Simulation summary

PBEsol run on In6P2AsSb3 (space group P3m1) finished: incompressibility = 50 GPa
r2SCAN+D3(BJ) run on BiSbS2Te (space group P2/m) finished: incompressibility = 34 GPa
PBEsol run on Ti2NiAl3 (space group R-3m) finished: incompressibility = 137 GPa
rVV10 run on GaAlTe3 (space group Cmc21) finished: incompressibility = 31 GPa